initially bare monoclinic HfO2(-111), after adsorbing 1.5 HBr per nm², reaction HBr(g) → HBr(surface, split or whole), 1.31 nm² cell; HSE06//r2SCAN+rVV10 (remark: not checked against measurements); integral reaction energy at this coverage, averaged from zero coverage -1.90 eV; mean energy change of the reaction on going from 0.8 nm⁻² to this coverage -1.88 eV
the reaction H2O2* → OOH* + H* on Rh(111); harmonic transition-state theory on RPBE//rev-vdW-DF2 (remark: only an estimate, as no saddle converged; further bonds break past the saddle); log10 of the forward rate constant in s⁻¹ at 200 °C 6.5; log10 of the forward rate constant in s⁻¹ at 300 °C 7.4; log10 of the forward rate constant in s⁻¹ at 400 °C 8.1; log10 of the reactive sticking probability at 300 °C -7.6
single Sb atom adsorbed on a suspended 2H-MoTe2 monolayer; HSE (remark: such values missed their lab check); ε(0/+) − Ev 0.39 eV; donor ionization energy (0/+) 1.18 eV; absolute (+1/0) transition level (vacuum level = 0) -4.82 eV
cubic RuTi [Pm-3m], interstitial H, most favorable position, H surrounded by 2 Ru and 2 Ti atoms, with respect to H in gaseous H2; r2SCAN+rVV10 on rescaled r2SCAN geometries (remark: not checked against measurements); solution energy without ZPE correction 0.49 eV; solution energy with zero-point vibrational energy (ZPVE) evaluated at the r2SCAN level 0.58 eV
gas-phase reaction CoCp(CO) + B(OH)(OSiH3)2 → CoH(OB(OSiH3)2)Cp(CO), second reactant: a molecular model of boron's hydroxyl; surface modeled: silica; transition-state theory with Eckart tunneling on PBE0-D3(BJ)//ωB97X-D3(BJ) (remark: not checked against measurements; needs a change of spin, so may be far slower); log₁₀ k∞ at 100 °C (singlet PES, k∞ in cm³ molec⁻¹ s⁻¹) -30.4; log₁₀ k∞ at 200 °C (singlet PES, k∞ in cm³ molec⁻¹ s⁻¹) -27.6; log₁₀ k∞ at 300 °C (singlet PES, k∞ in cm³ molec⁻¹ s⁻¹) -25.6; log₁₀ k∞ at 400 °C (singlet PES, k∞ in cm³ molec⁻¹ s⁻¹) -24.3
m-ZrO2 (111) slab in vacuum (P21/c, 5 cation layers), H2O coverage of 2 per 49 Å² on each side; one-shot HSE06 on r2SCAN+rVV10 orbitals and geometries (remark: the same calculation in r2SCAN+rVV10 missed its lab check); surface energy (mean of both faces, relative to the crystal and free H2O at 0 K) 0.35 J m⁻²; [E(slab + n H2O) − E(bare slab) − n E(H2O)]/n -1.369 eV
otherwise bare AlAs(110), reaction C2H5* → H* + C2H4(g) (β-hydride elimination; the group's β H atom goes to a surface As atom that is bonded to its site) at two bonded surface atoms (Al-C2H5 and bare As), in-plane supercell area 1.36 nm²; r2SCAN+rVV10; transition-state interatomic distance of the H–As bond made in the reaction 1.61 Å; d(C–H) at the TS (bond cleaved) 1.82 Å; transition-state interatomic distance of the Al–C bond broken in the reaction, smaller of two values 2.03 Å; R(Al-C) in the transition-state geometry, longer of the two bonds broken 2.84 Å; lower-bound estimate of the transition structure's imaginary frequency 687 1/cm
cubic RuSi [Pm-3m], Cu-on-Si substitution; r²SCAN; Ω_rel (supercell size: 216 sites) -1.2 Å^3; minimum interatomic distance between the defect atom and Ru 2.59 Å; Bader net charge of the copper atom forming the defect 0.20 e
InGaZnO4 in the amorphous phase, In atom (bonded to 5 O and 1 H; to 6 O without the defect; 2.30 Å from the defect) at an O vacancy holding two H (charge +2; as one H on metal and a hydroxyl; the missing O was bonded to 3 In and 1 Zn; nearest metals Zn at 1.7 Å, In at 2.2 Å, In at 2.3 Å, In at 2.5 Å and Zn at 3.0 Å); r²SCAN (remark: not checked against measurements; a learned potential made the glass; without the cell's charged background, about 0.2 eV higher per unit of positive charge; with the core hole its sign may differ); In 1s XPS binding energy shift (initial-state approximation) referenced to the mean of all In sites in the defect-free film 0.08 eV; initial-state In 1s core-level binding energy shift relative to the same atom in the defect-free structure 0.37 eV
polar orthorhombic (Pca21) HfO2 with Gd on 6.25% of the cation sites and compensating vacancies on 1.56% of the O sites, (001) film at -1% biaxial strain, one quasi-random Hf30Gd2O63 cell; r2SCAN+rVV10; CN_eff(Gd) 6.4; mean Gd bond length 2.282 Å; CN_eff(Hf) 6.7; mean Hf bond length 2.122 Å; CN_eff(O) 3.4; mean O bond length 2.126 Å
orthorhombic Lu3Cu4Ge4 [Immm], r²SCAN geometry, a < b < c setting; r2SCAN + Boltzmann transport with a constant relaxation time (remark: this method missed its lab check on Hall coefficients for a constant mean free path; a component's sign depends on the scattering that is assumed; so anisotropic that a polycrystal's value can lie far from the mean); normal Hall coefficient at 295 K (low field along a, negative for n-type conduction) 5.48 ×10⁻¹⁰ m³/C; ordinary Hall coefficient R0 at 295 K in a weak field parallel to b (negative for electron-like carriers) -0.224 ×10⁻¹⁰ m³/C; low-field ordinary Hall coefficient RH at 295 K for B ∥ c 9.34 ×10⁻¹⁰ m³/C; ordinary ⟨RH⟩ (295 K, B → 0, orientation average) 4.87 ×10⁻¹⁰ m³/C
O-deficient site (V_O) with 2 H added, close to the a-SiO2/a-InGaZnO4 interface, 1.6 angstroms inside the SiO2 (amorphous) from interface 1; r²SCAN (remark: one site in one model; includes a wider rearrangement of the stack; not checked against measurements); energy required to remove 2 H as free atoms, with the charge staying at 0 5.25 eV